Simulation summary

When WMo2Te6 (space group P3m1) is calculated with HSE06 with spin–orbit coupling, the relaxation-time-normalized electrical conductivity of the undoped crystal at 600 K is 0.0015 ×10¹⁸ per Ω m s and the relaxation-time-normalized electrical conductivity of the undoped crystal at 900 K is 0.041 ×10¹⁸ per Ω m s.
When chalcopyrite cadmium tin arsenide (space group I-42d) is calculated with HSE06 with spin–orbit coupling, the relaxation-time-normalized electrical conductivity of the undoped crystal at 300 K is 0.0054 ×10¹⁸ per Ω m s, the relaxation-time-normalized electrical conductivity of the undoped crystal at 600 K is 0.18 ×10¹⁸ per Ω m s and the relaxation-time-normalized electrical conductivity of the undoped crystal at 900 K is 0.68 ×10¹⁸ per Ω m s.
We ran HSE06 with spin–orbit coupling on Au2 Ba1 S1 Se3 Si1 (space group P1) and found that its intrinsic electrical conductivity in the most conductive direction divided by the relaxation time at 900 K is 0.00072 ×10¹⁸ per Ω m s, its undoped electrical conductivity over relaxation time along the second principal axis at 900 K is 0.00051 ×10¹⁸ per Ω m s and its σ3/τ (undoped, 900 K) is 0.00049 ×10¹⁸ per Ω m s.
We ran r2SCAN with spin–orbit coupling on Ge2TeS2 (space group Cc) and found that its relaxation-time-normalized electrical conductivity of the undoped crystal at 900 K is 0.0020 ×10¹⁸ per Ω m s.